β-Si3N4 (P63/m), Mg on Si's site next to P on Si's site, charge -1, atom: Mg with 4 N at 1.93 to 1.98 Å, part of the defect; HSE06 ΔSCF on r²SCAN geometries (remark: such values missed their lab check, which had only other elements; the frozen core may make Mg's shifts 10 to 20% too large); core-level Mg 2p binding-energy shift (relative to Mg on Si's site at charge -2) 0.73 eV
MgO (Fm-3m), Sn on Mg's site, charge +2, atom: Mg with 6 O at 2.04 to 2.16 Å, 3.1 Å from the defect; r²SCAN ΔSCF (remark: such values missed their lab check, which had only other elements; the frozen core may make Mg's shifts 10 to 20% too large); core-level Mg 2p binding-energy shift (relative to the perfect crystal) 0.88 eV; initial-state part of the Mg 2p shift (relative to the perfect crystal) 0.89 eV; final-state (screening) part of the Mg 2p shift (relative to the perfect crystal) -0.01 eV
HfZrO4 (Pc), Mg on Hf's site next to N on O's site, polar orthorhombic phase, Hf and Zr in alternate (001) planes, charge +3, on the O site with 2 Hf at 2.04 to 2.13 Å and 1 Zr at 2.17 Å, atom: Mg with 6 O at 1.90 to 2.24 Å and 1 N at 2.44 Å, part of the defect; HSE06 ΔSCF on r²SCAN geometries (remark: such values missed their lab check, which had only other elements; the frozen core may make Mg's shifts 10 to 20% too large); core-level Mg 2p binding-energy shift (relative to Mg on Hf's site at charge -2) 0.68 eV